According to AM05, Zn$_{3}$Au (P-6m2) has a formation enthalpy of -0.08 eV per atom. In the lab, Zn3Au (Pm-3n) shows a formation enthalpy of -93.8 kJ/mol (298 K). According to DFT (PBEsol), anatase-type stannic oxide (under biaxial strain of -4.5% in the (100) plane) has a lattice parameter c of 9.803 Å, a density of 6.449 g/cm^3, an average nearest-neighbor distance of 1.990 Å, a shortest Sn–neighbor distance in the first coordination shell of 1.975 Å, a longest Sn bond length in the first coordination shell of 2.092 Å and a lattice strain Δd/d$_{0}$ of the (100) planes of 2.876 %. In the lab, unstrained SnO2 (cassiterite, P42/mnm) shows a density of 6.99 g/cm³ (gem-quality mineral). At the rVV10 level, SbNbS$_{4}$ (P-6m2) shows an average volume per atom of 21.8 A^3/atom. At the DFT (r2SCAN) level, GeSiCSn (P3m1) (remark: doubtful: it includes the strain energy of another functional's geometry) shows a formation enthalpy of 0.50 eV per atom. According to DFT (r2SCAN), Sn$_{3}$ZrSe$_{8}$ (P-3m1) (under biaxial strain of -1.5% in the (0001) plane) has a calculated E$_{gap}$ of 0.62 eV. At the DFT (r2SCAN) level, NiCo$_{3}$Fe (R3m) shows a calculated E$_{gap}$ of 0.00 eV. At the PET-OMat-S (machine-learned potential) level, Cd$_{4}$CuP$_{3}$ (P-6m2) (at 1 GPa) shows an average volume per atom of 20.7 A^3/atom. According to DFT (PBE), bismuth antimonate (BiSbO$_{4}$) (Cmmm) (+0.8% strain applied along the [001] axis) has a longest Sb bond length in the first coordination shell of 2.108 Å and an average Poisson strain of -0.246 %. At the DFT (r2SCAN) level, Sc2InAl3Mg3O12 (Cm) (+1% biaxial strain in the (001) plane) shows an E$_{strained}$ − E$_{unstrained}$ of 1.902 meV/atom and a ⟨σ$_{∥}$⟩ (tension positive) of 2.988 GPa. According to rVV10, MoWSe$_{2}$Te$_{2}$ (P3m1) (under biaxial strain of +2.25% in the (0001) plane) has an E$_{strained}$ − E$_{unstrained}$ of 12.03 meV/atom and a ⟨σ$_{∥}$⟩ (tension positive) of 3.457 GPa. At the GFN1-xTB (tight binding) level, GeSi5C6 (P3m1) (on the lattice of SnSi5C6) shows a hole conductivity effective mass (directional harmonic mean) of 0.902 m_e. According to DFT (PBEsol), ZrHf$_{2}$SiO$_{8}$ (Pmm2) (remark: doubtful: it includes the strain energy of another functional's geometry) has a formation enthalpy of -3.24 eV per atom.